Simulation summary

We ran DFT-r2SCAN on Ti4Ag in I4/mmm and found that its volume is 17.2 Å³ per atom.
We ran DFT-PBEsol on CaUSi4 in I-4m2 (1 + 1 superlattice) and found that its density of states within about 0.4 eV of the Fermi level is 1.166 states/eV per atom, its spin polarisation near the Fermi level is 36.90 %, its shear modulus (Hill average) is 52.48 GPa, its Young's modulus (Hill average) is 133.3 GPa, its highest zone-centre vibration of the computed cell is 462.9 cm⁻¹ and its largest spin moment on one atom is 1.634 μB.
When HfTiFe8Zn2 in P-4m2 ((1,1) superlattice) is calculated with DFT-r2SCAN (remark: doubtful: it includes the strain energy of another functional's geometry), the energy of formation is -0.03 eV per atom.
We ran DFT-PBEsol on Pd5Sn in Cmmm (remark: doubtful: two programs disagree under PBEsol) and found that its refractive index at 193 nm is 1.333.
We ran TM on Ta4MoWFe2 in P4/mmm ((1,1) superlattice) (remark: doubtful: it includes the strain energy of another functional's geometry) and found that its energy of formation is -0.12 eV per atom.
We ran DFT-r2SCAN on HfZr6In in P-6m2 and found that its calculated band gap is 0.00 eV.
When Zr4CuZnGa2 in R-3m is calculated with SevenNet-0 (machine-learned potential), the volume is 18.5 Å³ per atom.
We ran PET-OMAD-S (machine-learned potential) on YPtSiGe in C2/m ((2,2) superlattice) and found that its bulk modulus is 118 GPa.
We ran LAK on NbRu3 in P63/mmc (remark: doubtful: it includes the strain energy of another functional's geometry) and found that its energy of formation is -0.13 eV per atom.
We ran MACE-MPA-0 (machine-learned potential) on AgCuAuBr4 in I-4 (remark: doubtful: it relaxed to a cell whose proportions differ from the given one's by over 8%) and found that its highest zone-centre vibration of the computed cell is 157.6 cm⁻¹.
We ran DFT-PBEsol on RuInSn in P4/mbm ((1,1) superlattice) and found that its density of states within about 0.4 eV of the Fermi level is 0.582 states/eV per atom.
We ran DFT-r2SCAN on Cu6TiIn in Pmm2 ((1,1) superlattice) and found that its density is 8.550 g/cm³, its mean distance to the nearest neighbour is 2.547 Å, its lattice constant a is 4.347 Å, its lattice constant b is 5.246 Å, its lattice constant c is 4.633 Å and its mean distance from Ti to its 12 nearest neighbours is 2.650 Å.
We ran TASK on Ca3MgC in Pm-3m and found that its density of states within about 0.4 eV of the Fermi level is 0.850 states/eV per atom.
We ran DFT-PBEsol on SrCaGe2N2 in P4mm ((1,1) superlattice) and found that its energy of formation is -0.69 eV per atom.
We ran MACE-MPA-0 (machine-learned potential) on Ti2CuAl3 in P-6m2 and found that its energy of formation is -0.32 eV per atom.
We ran DFT-r2SCAN on TaAgCu2 in I4/mmm and found that its energy of formation is 0.24 eV per atom.
When NiIn2 in I4/mcm is calculated with SevenNet-0 (machine-learned potential), the shear modulus (Hill average) is 17.12 GPa, the Young's modulus (Hill average) is 47.97 GPa, the elastic constant C11 is 122.6 GPa, the elastic constant C12 is 72.32 GPa, the elastic constant C13 is 70.25 GPa and the elastic constant C33 is 81.31 GPa.
When L10 CoPt in P4/mmm is calculated with DFT-PBEsol, the energy of formation is -0.08 eV per atom.
When AgAuCu4 in Amm2 ((1,1) superlattice) is calculated with BLYP, the density of states within about 0.4 eV of the Fermi level is 0.269 states/eV per atom.
When Ta6GaPt in Pm-3 is calculated with LDA (VWN), the density of states within about 0.4 eV of the Fermi level is 1.105 states/eV per atom.
We ran DFT-r2SCAN on TaWAs2 in Pmc21 ((1,1) superlattice) and found that its mean distance from Ta to its 8 nearest neighbours is 2.712 Å.
When Fe6AlCd in Pm-3 ((1,1) superlattice) is calculated with optPBE-vdW, the density of states within about 0.4 eV of the Fermi level is 0.880 states/eV per atom, the spin polarisation near the Fermi level is -34.76 %, the largest spin moment on one atom is 2.305 μB, the magnetocrystalline anisotropy (positive for an easy axis) is 0.000 meV/atom, the magnetocrystalline anisotropy per volume (positive for an easy axis) is 0.000 MJ/m³ and the orbital moment of the most magnetic element is 0.062 μB.
We ran PET-MAD-S 1.6+D3(BJ) (machine-learned potential) on a two-dimensional (2D) nanosheet of Po2Bi2S (2L, parallel orientation, Po eclipsing Po) and found that its binding energy of the two layers is 0.201 J/m².
We ran DFT-r2SCAN on ordered Ba2Zn0.5Cd0.5 in P4/nmm ((2,2) superlattice) and found that its density is 4.452 g/cm³, its mean distance to the nearest neighbour is 3.561 Å, its lattice constant a is 4.214 Å, its lattice constant c is 30.54 Å, its mean distance from Zn to its 8 nearest neighbours is 3.523 Å and its mean distance from Cd to its 8 nearest neighbours is 3.600 Å.